First-principles data

CO<sub>2</sub> [P4<sub>2</sub>/mnm] was studied in DD-r2SCANH, where its computed smallest direct gap equals 12.38 eV.
Cs2AuSb [Cmcm] was studied in GW (G0W0@PBEsol), where its computed smallest direct gap equals 1.955 eV.
Within rev-vdW-DF2, Ge<sub>2</sub>SeTe [P2<sub>1</sub>/m] (under +2.25% shear between [100] and [010]) (remark: doubtful: the gap is so narrow that the bands may be crossed or inverted) is found to have a computed smallest direct gap of 0.275 eV.
Within GLLB-SC, Au<sub>2</sub>ZnSiSe<sub>4</sub> [Pmn2<sub>1</sub>] (-3% axial strain along [001] at fixed cross-section) is found to have a computed smallest direct gap of 1.836 eV.